{"compound": "Ge1 Sc1 Zn2", "space_group": "P4/mmm", "system": "neutral zinc-on-scandium antisite defect, 32-atom cell, from the pure elements", "method": "DFT-PBEsol", "formation energy [eV]": 3.10}
{"compound": "As3 S1 Sc8 Te4", "space_group": "R-3m", "system": "neutral tellurium-on-arsenic antisite defect, 32-atom cell, from the pure elements", "method": "hybrid DFT (HSE06)", "remark": "doubtful: it includes the strain energy of another functional's geometry", "formation energy [eV]": 0.98}
{"compound": "FePtCu", "space_group": "Imm2", "system": "neutral Cu vacancy, 27-atom cell, from the pure elements", "method": "r2SCAN+rVV10", "remark": "doubtful: it includes the strain energy of another functional's geometry", "formation energy [eV]": 1.32}
{"compound": "Li3AlGa2O6", "space_group": "C2/m", "system": "neutral Al-on-Ga antisite, 36-atom cell, from the pure elements", "method": "hybrid DFT (HSE06)", "remark": "doubtful: it includes the strain energy of another functional's geometry", "formation energy [eV]": -3.10}
{"compound": "N2 O6 Pd1", "system": "neutral nitrogen vacancy in a sheet, 36-atom cell, from the pure elements", "method": "DFT-PBEsol", "formation energy [eV]": 2.14}
{"compound": "C1 Pd1 Ta2", "space_group": "R-3m", "system": "neutral palladium-on-tantalum antisite defect, 28-atom cell, from the pure elements", "method": "r2SCAN+SOC", "formation energy [eV]": 1.83}
{"compound": "Hf1 In1 Pd2", "space_group": "P4/mmm", "system": "neutral hafnium-on-palladium antisite defect, 32-atom cell, from the pure elements", "method": "DFT-PBEsol", "formation energy [eV]": 1.42}
{"compound": "As1 In1 Pd3", "space_group": "P1", "system": "neutral palladium vacancy (site 6 of 6), 30-atom cell, from the pure elements", "method": "OFR2", "remark": "doubtful: it includes the strain energy of another functional's geometry", "formation energy [eV]": 1.30}
{"compound": "Al5 Ga2 In1 N8", "space_group": "C222", "system": "neutral interstitial hydrogen, 32-atom cell, from the pure elements", "method": "MS2", "remark": "doubtful: it includes the strain energy of another functional's geometry", "formation energy [eV]": 2.75}
{"compound": "Al5 Rh6 Ti1", "space_group": "Cmmm", "system": "neutral rhodium vacancy (next to 7 Al and 1 Ti), 36-atom cell, from the pure elements", "method": "r2SCAN+rVV10", "remark": "doubtful: it includes the strain energy of another functional's geometry", "formation energy [eV]": 2.00}
{"compound": "Hg1 Mg1 S2", "space_group": "Pmc21", "system": "neutral magnesium vacancy, 32-atom cell, from the pure elements", "method": "MACE-MPA-0 (machine-learned potential)", "formation energy [eV]": 4.70}
{"compound": "Fe1 Mg2 O6 Ta1", "space_group": "R3", "system": "neutral tantalum vacancy, 40-atom cell, from the pure elements", "method": "hybrid DFT (HSE06)", "remark": "not the ground state; doubtful: it includes the strain energy of another functional's geometry", "formation energy [eV]": 17.62}
{"compound": "Zr3Co2Ga4", "space_group": "P-6", "system": "neutral Ga-on-Co antisite (next to 3 Ga and 6 Zr), 27-atom cell, from the pure elements", "method": "DFT-PBEsol", "formation energy [eV]": -0.09}
{"compound": "Ge1 Hf1 O8 Si2", "space_group": "Immm", "system": "neutral oxygen vacancy (next to 1 Ge, 1 Hf and 1 Si), 36-atom cell, from the pure elements", "method": "MACE-MPA-0 (machine-learned potential)", "formation energy [eV]": 4.80}
{"compound": "Zn8S4Se3Te", "space_group": "Pmm2", "system": "neutral Se-on-S antisite (site 2 of 2), 32-atom cell, from the pure elements", "method": "hybrid DFT (HSE06)", "formation energy [eV]": 0.15}
{"compound": "Ag1 Ni4 Zr1", "space_group": "F-43m", "system": "neutral silver-on-nickel antisite defect, 24-atom cell, from the pure elements", "method": "hybrid DFT (HSE06)", "remark": "doubtful: it includes the strain energy of another functional's geometry", "formation energy [eV]": 1.19}
{"compound": "Al1 C2 Mo1 Nb2", "space_group": "P3m1", "system": "neutral molybdenum vacancy (3-fold site), 48-atom cell, from the pure elements", "method": "hybrid DFT (HSE06)", "remark": "doubtful: it includes the strain energy of another functional's geometry", "formation energy [eV]": 1.09}
{"compound": "Al1 Cu1 Mg3 Pd1 Y3", "space_group": "P3", "system": "neutral aluminum-on-magnesium antisite defect, 27-atom cell, from the pure elements", "method": "PET-MAD-S 1.6 (machine-learned potential)", "formation energy [eV]": -0.64}
{"compound": "N5 Sc8", "space_group": "R-3m", "system": "neutral native scandium interstitial, 52-atom cell, Sc-rich", "method": "DFT (r2SCAN)", "remark": "doubtful", "formation energy [eV]": 4.84}
{"compound": "Fe3 Ga1 Ge2", "space_group": "P6/mmm", "system": "neutral interstitial boron, 36-atom cell, from the pure elements", "method": "DFT-PBEsol", "formation energy [eV]": 2.23}
{"compound": "In3 N1 P2", "space_group": "P3m1", "system": "neutral indium vacancy (next to 1 N), under +0.8% of biaxial strain in the (0001) plane ({111} on the underlying cubic axes), 24-atom cell, from the pure elements", "method": "PBEsol+D3(BJ)", "remark": "doubtful: it includes the strain energy of another functional's geometry", "formation energy [eV]": 4.06}
{"compound": "Al2 Cr1 Ga1", "space_group": "I4/mmm", "system": "neutral chromium-on-gallium antisite defect, 32-atom cell, from the pure elements", "method": "DFT (LDA)", "remark": "doubtful: it includes the strain energy of another functional's geometry", "formation energy [eV]": 1.02}
{"compound": "Sc5SbTe5", "space_group": "P-1", "system": "neutral Sb-on-Te antisite (site 2 of 3), 33-atom cell, from the pure elements", "method": "DFT (LDA)", "remark": "doubtful: it includes the strain energy of another functional's geometry", "formation energy [eV]": 0.72}
{"compound": "MnNi6Zn", "space_group": "P-6m2", "system": "neutral Ni vacancy (site 2 of 2), 24-atom cell, from the pure elements", "method": "DFT-PBEsol", "formation energy [eV]": 1.59}